Task: estimate the DFT-HSE06 result for interstitial Mo in 4H-SiC in P63mc (4H polytype, charge +1, spin 1/2, about C3v symmetry, nucleus: Si with 4 C at 1.86 to 1.89 Å, 4.91 Å from the atom with the most spin, mean of 3 alike) (remark: the isotropic part lacks core polarization).
Answer: principal ²⁹Si hyperfine value (smallest in size) -5.04 MHz, principal ²⁹Si hyperfine value (middle in size) -5.09 MHz and principal ²⁹Si hyperfine value (largest in size) -6.14 MHz